DFT results

With HSE06 on r2SCAN geometries, we obtain for an O atom (bonded to 3 In; 2.88 Å from the defect) at an O vacancy holding one H (charge -1; as H on metal; the missing O was bonded to 1 In, 1 Ga and 2 Zn; nearest metals Ga at 1.9 Å, Zn at 2.4 Å, Zn at 2.5 Å, In at 2.9 Å and Ga at 3.4 Å) in amorphous InGaZnO4 (cooled at 270 K/ps) (remark: such values missed their lab check; a learned potential made the glass; it may ionize in a larger cell; metals trap two of the electrons, and in HSE06 such forms are almost never as stable as charge +1) a quadrupole coupling C_Q of ¹⁷O of 4.73 MHz.